{"compound": "dried amorphous SiO2, with strained, exposed Si and 1.4 free OH per nm²", "system": "reaction aniline → NHPh* + H* (by N-H scission, opening one of the surface's Si-O bonds), 1.45 nm² cell", "method": "rev-vdW-DF2//r²SCAN+rVV10", "remark": "r2SCAN+rVV10 missed its lab check on barriers; one patch of a glass that a learned potential made; the slab has a lower form", "activation barrier relative to the adsorbed state [eV]": 0.60, "ΔE‡ relative to the separated reactants [eV]": -1.04}
{"compound": "amorphous InGaZnO4 (a-InGaZnO4)", "system": "O atom (neighbours Ga at 1.89 Å (which has 4 O), Ga at 2.05 Å (5 O), In at 2.32 Å (5 O), In at 2.35 Å (5 O); 2.8 Å from the defect) at an O vacancy (charge 0; the missing O was bonded to 3 In and 1 Zn; nearest metals Zn at 1.6 Å, In at 1.6 Å, In at 2.3 Å, In at 2.5 Å and Ga at 3.6 Å), 1 eV broadening, energies calibrated against the measured ZnO peak", "method": "r²SCAN with a full core hole", "remark": "not checked against measurements; a learned potential made the glass", "O K-edge absorption cross section at the 1st of 2 peaks [Mb]": 1.31, "σ_abs at O K-edge peak 2 of 2 [Mb]": 0.68}